With transition-state theory on r2SCAN+rVV10, we obtain for bis(cyclopentadienyl)dimethylhafnium adsorbed on a full inhibitor layer of butylphosphonic acid (bound by BuPO3H2 → PC4H10O3* + ½ H2; 5.4 per nm²), less one molecule per cell, on bare W(110) surface (1.48 nm² cell) (remark: not checked against measurements; its electronic state is in doubt; the reference layer relaxed to a lower form; with estimated vibrations) a common logarithm of k_des in s⁻¹ for the molecularly adsorbed species leaving intact at 150 °C of 12.7.
With transition-state theory on rev-vdW-DF2//r2SCAN+rVV10, we obtain for Mo(CO)6 adsorbed on a full inhibitor layer of trimethoxy(propyl)silane (bound by Si(nPr)(OMe)3 + H* → SiC5H13O2* + CH4O; 2.8 per nm²) on amorphous SiO2 with 4.1 OH/nm² (1.45 nm² cell) (remark: not checked against measurements; one patch of a glass that a learned potential made; the slab has a lower form; with estimated vibrations) a common logarithm of k_des in s⁻¹ for the molecularly adsorbed species leaving intact at 150 °C of 12.3.
Calculations on bis(ethylcyclopentadienyl)ruthenium adsorbed on a full inhibitor layer of (dimethylamino)trimethylsilane (bound by SiMe3(NMe2) + H* → SiC3H9* + C2H7N; 2.0 per nm²) on β-Si3N4(0001) with mixed OH/NH termination (6.0 and 6.0 groups per nm², respectively) (1.50 nm² cell) with transition-state theory on r2SCAN+rVV10 (remark: not checked against measurements; the slab has a lower form; with estimated vibrations) yield a common logarithm of k_des in s⁻¹ for the molecularly adsorbed species leaving intact at 150 °C of 12.0.
With transition-state theory on optB88-vdW//r2SCAN+rVV10, we obtain for (cyclopentadienyl)tris(dimethylamido)hafnium adsorbed on a full inhibitor layer of hexanethiol (bound by HexSH + OH* → C6H13S* + H2O; 4.2 per nm²) on amorphous HfO2 with 6.7 OH/nm² (1.19 nm² cell) (remark: not checked against measurements; one patch of a glass that a learned potential made; with estimated vibrations) a common logarithm of k_des in s⁻¹ for the molecularly adsorbed species leaving intact at 150 °C of 8.9, a common logarithm of k_des in s⁻¹ for the molecularly adsorbed species leaving intact at 250 °C of 10.9 and a common logarithm of k_des in s⁻¹ for the molecularly adsorbed species leaving intact at 350 °C of 12.2.